1. cleavage of hydrogen from surface-bound C$_2$H$_2$, with CHC and H both staying adsorbed, on NiSi$_2$(111) terminated by silicon: harmonic transition-state theory on r2SCAN+rVV10//rev-vdW-DF2 (remark: the same calculation in rev-vdW-DF2 missed its lab check on barriers) log10 k$_{fwd}$ (s⁻¹) at 200 °C -2.5, log10 k$_{fwd}$ (s⁻¹) at 300 °C 0.4, log10 k$_{fwd}$ (s⁻¹) at 400 °C 2.4, common logarithm of the rate constant of the back reaction in s⁻¹ per site, at 300 °C and unit coverages 6.6, log10 γ at 300 °C, γ = reaction probability per gas-surface collision 0.0
2. the reaction O3* → O2* + O* on Ru(10-15): harmonic transition-state theory on optB88-vdW//rev-vdW-DF2 (remark: the same calculation in rev-vdW-DF2 missed its lab check on barriers; it probably has a faster way to split; no saddle, as the path falls straight to the products; further bonds break past the saddle) log10 k$_{fwd}$ (s⁻¹) at 200 °C 10.1, log10 k$_{fwd}$ (s⁻¹) at 300 °C 10.5, log10 k$_{fwd}$ (s⁻¹) at 400 °C 10.7, common logarithm of the rate constant of the back reaction in s⁻¹ per site, at 300 °C and unit coverages -18.1, log10 γ at 300 °C, γ = reaction probability per gas-surface collision 0.0
3. Mo(NH$_2$)F$_3$* → Mo(HF)(NH)F$_2$* on the Mo/N-terminated β-Mo$_2$N(001) surface: harmonic transition-state theory on rev-vdW-DF2 (remark: this method missed its lab check on barriers; only an estimate, as no saddle converged) log10 k$_{fwd}$ (s⁻¹) at 200 °C -7.8, log10 k$_{fwd}$ (s⁻¹) at 300 °C -3.9, log10 k$_{fwd}$ (s⁻¹) at 400 °C -1.1, log10 k$_b$(300 °C) in s⁻¹, backward reaction 13.1
4. decomposition of adsorbed CHNH to adsorbed CH and adsorbed NH on the Mo(321) surface: harmonic transition-state theory on r2SCAN+rVV10//rev-vdW-DF2 (remark: the same calculation in rev-vdW-DF2 missed its lab check on barriers) log10 k$_{fwd}$ (s⁻¹) at 200 °C 7.3, log10 k$_{fwd}$ (s⁻¹) at 300 °C 8.3, log10 k$_{fwd}$ (s⁻¹) at 400 °C 9.1, common logarithm of the rate constant of the back reaction in s⁻¹ per site, at 300 °C and unit coverages -2.0
5. cleavage of chlorine from surface-bound TaCl$_5$, with TaCl$_4$ and Cl both staying adsorbed, on TaSi$_2$(10$\bar{1}$2) terminated by silicon: harmonic transition-state theory on r2SCAN+rVV10//rev-vdW-DF2 (remark: the same calculation in rev-vdW-DF2 missed its lab check on barriers) log10 k$_{fwd}$ (s⁻¹) at 200 °C 10.3, log10 k$_{fwd}$ (s⁻¹) at 300 °C 10.8, log10 k$_{fwd}$ (s⁻¹) at 400 °C 11.1, common logarithm of the rate constant of the back reaction in s⁻¹ per site, at 300 °C and unit coverages 5.6, log10 γ at 300 °C, γ = reaction probability per gas-surface collision 0.0
6. SiH$_2$(a) → SiH(a) + H(a) on the (110) face of CsCl-prototype RuSi terminated by both Ru and Si: harmonic transition-state theory on optB88-vdW//rev-vdW-DF2 (remark: the same calculation in rev-vdW-DF2 missed its lab check on barriers) log10 k$_{fwd}$ (s⁻¹) at 200 °C 8.2, log10 k$_{fwd}$ (s⁻¹) at 300 °C 9.1, log10 k$_{fwd}$ (s⁻¹) at 400 °C 9.7, common logarithm of the rate constant of the back reaction in s⁻¹ per site, at 300 °C and unit coverages 10.3
7. the reaction CNC(CH3)NC* + O* → CNC(CH2)NC* + OH* on Co(0001): harmonic transition-state theory on optB88-vdW//rev-vdW-DF2 (remark: the same calculation in rev-vdW-DF2 missed its lab check on barriers) log₁₀(k$_1$/s⁻¹), forward step, per site with θ = 1 for each adsorbed reactant, T = 200 °C -1.7, log₁₀(k$_1$/s⁻¹), forward step, per site with θ = 1 for each adsorbed reactant, T = 300 °C 0.6, log₁₀(k$_1$/s⁻¹), forward step, per site with θ = 1 for each adsorbed reactant, T = 400 °C 2.3, common logarithm of the rate constant of the back reaction in s⁻¹ per site, at 300 °C and unit coverages 8.6
8. the reaction cyclo[CCCH2CH2CCHCH2CH2]* + O* → cyclo[CCCH2CH2CHCCH2CH]* + OH* on Ir(211): harmonic transition-state theory on r2SCAN+rVV10//rev-vdW-DF2 (remark: the same calculation in rev-vdW-DF2 missed its lab check on barriers; the barrier may be too low, as DFT didn't follow the whole path) log₁₀(k$_1$/s⁻¹), forward step, per site with θ = 1 for each adsorbed reactant, T = 200 °C -9.3, log₁₀(k$_1$/s⁻¹), forward step, per site with θ = 1 for each adsorbed reactant, T = 300 °C -5.4, log₁₀(k$_1$/s⁻¹), forward step, per site with θ = 1 for each adsorbed reactant, T = 400 °C -2.6, common logarithm of the rate constant of the back reaction in s⁻¹ per site, at 300 °C and unit coverages -5.8
9. the reaction SiH3F* → SiH3* + F* on Si-terminated PtSi(011) (axes b < a < c): harmonic transition-state theory on r2SCAN+rVV10//rev-vdW-DF2 (remark: the same calculation in rev-vdW-DF2 missed its lab check on barriers) log10 k$_{fwd}$ (s⁻¹) at 200 °C 6.5, log10 k$_{fwd}$ (s⁻¹) at 300 °C 7.4, log10 k$_{fwd}$ (s⁻¹) at 400 °C 8.0, common logarithm of the rate constant of the back reaction in s⁻¹ per site, at 300 °C and unit coverages -6.3, log10 γ at 300 °C, γ = reaction probability per gas-surface collision -5.1
10. the reaction CH3CC* → CH2CC* + H* on Al/Ni-terminated NiAl(110): harmonic transition-state theory on r2SCAN+rVV10//rev-vdW-DF2 (remark: the same calculation in rev-vdW-DF2 missed its lab check on barriers) log10 k$_{fwd}$ (s⁻¹) at 200 °C -0.3, log10 k$_{fwd}$ (s⁻¹) at 300 °C 1.9, log10 k$_{fwd}$ (s⁻¹) at 400 °C 3.4, common logarithm of the rate constant of the back reaction in s⁻¹ per site, at 300 °C and unit coverages 5.0
11. dissociation of adsorbed SiI$_2$N(C(CH$_3$)(NCH(CH$_3$)$_2$))(CH(CH$_3$)$_2$) into adsorbed iPr-amd and adsorbed SiI$_2$ on Co/Si-terminated CoSi(100), iPr-amd: N,N'-diisopropylacetamidinate: harmonic transition-state theory on RPBE//rev-vdW-DF2 (remark: the barrier may be too low, as DFT didn't follow the whole path) log10 k$_{fwd}$ (s⁻¹) at 200 °C 10.4, log10 k$_{fwd}$ (s⁻¹) at 300 °C 10.9, log10 k$_{fwd}$ (s⁻¹) at 400 °C 11.2, common logarithm of the rate constant of the back reaction in s⁻¹ per site, at 300 °C and unit coverages -2.8
12. SiI$_2$CH$_3$* → CH$_3$* + SiI$_2$* on the Si-terminated TiSi(210) surface (b < c < a): harmonic transition-state theory on RPBE//rev-vdW-DF2 (remark: further bonds break past the saddle) log10 k$_{fwd}$ (s⁻¹) at 200 °C -8.4, log10 k$_{fwd}$ (s⁻¹) at 300 °C -4.6, log10 k$_{fwd}$ (s⁻¹) at 400 °C -2.0